Calculated properties

low-cristobalite SiO<sub>2</sub>(101) (single-silanol coverage: 4.9 nm⁻²), band of the bend of OH bonded to Hf and Si (one mode per cell) at the reacting site after the step O-HfCl3* + H2Se → O-HfCl2(SeH)* + HCl (earlier: HfCl4 binds at O-H and loses Cl as HCl), 1.6 nm² per periodic cell by PBEsol (remark: not checked against measurements; the product may have lower forms; rough, from few k-points) -> absolute IR intensity A per cell (E ∥ surface, both directions summed) 100 km/mol
(2×1) reconstruction of clean Si(001), band of the rock of BH2 bonded to C and Si (mixed with the antisymmetric Si-C stretch of C bonded to B and three Si; one mode per cell) at the reacting site after the step BH3(g) → BH2* + H* (at the two atoms of one dimer (bare Si and bare C)), 2.4 nm² per periodic cell by rev-vdW-DF2 (remark: not checked against measurements; the product may have lower forms) -> infrared intensity per cell for polarization perpendicular to the surface 0.0 km/mol
β-Si3N4(0001) with 6.0 NH2 and 6.0 NH per nm², band of the symmetric N-H stretch of hydrogen-bonded NH2 bonded to Hf and Si (one mode per cell) at the reacting site before the step N-H* + N-HfCl3* → (N)2HfCl2* + HCl (earlier: HfCl4 binds at N-H and loses Cl as HCl), 1.5 nm² cell by r2SCAN+rVV10 (remark: not checked against measurements) -> infrared intensity per cell for polarization perpendicular to the surface 13 km/mol